First-principles data

ordered Al₀.₈Ga₀.₂P₀.₆As₀.₄ (No. 8)
functional: SevenNet-l3i5 (machine-learned potential)
volume per atom: 22 Å^3/atom

Sc-Co-Ni compound Sc₁₀CoNi (No. 2)
functional: r2SCAN meta-GGA
ΔH_f: -0.1 eV per atom

ordered Ta₀.₅Nb₀.₅Ru₃ (No. 139), neutral V_Ta, 32-atom simulation cell
functional: r²SCAN+SOC
density of states N(E) averaged over approximately E_F ± 0.4 eV: 1.112 states/eV per atom

scandium zirconium nitride ScZr₂N₃, film, in (101̄0) orientation,, roughly 11 Å in thickness, a {211} face of the cubic parent, outermost nitrogen substituted with oxygen
functional: DFT (PBEsol)
avg. NN distance r_NN: 2.166 Å
thickness t measured between outermost atomic centres: 9.848 Å
nearest-neighbour separation between a substitutional atom and the host film: 2.011 Å

ZnBiInS4 (Imma), neutral Zn vacancy, 28-atom cell
functional: HSE06 hybrid DFT
remark: doubtful: the moment doesn't fit the electron count, so bands are partly filled on this k-mesh
computed widest DOS gap near the Fermi level E_F: 1.072 eV
computed energy gap between occupied and unoccupied states: 0.000 eV
total magnetization of the cell: 1.75 Bohr magnetons
largest local spin magnetic moment μ_spin: 0.157 Bohr magnetons

Ti₆CSb₂ (No. 225), (101) surface, slab thickness = 19.1 Å
functional: DFT (PBEsol)
E_surf: 1.5 J/m²

Fe2Pt2Ni5, (100) film, about 12 Å thick (on the ordered crystal's own axes), with Co for the outermost Ni
functional: DFT-LDA
workfunction: 5.2 eV

Ce-Ni-Ga compound Ce₂NiGa₁₀ (No. 139), neutral Gaᵢ, supercell size: 26 atoms, reference: pure elements
functional: DFT (PBEsol)
E_form: 1.9 eV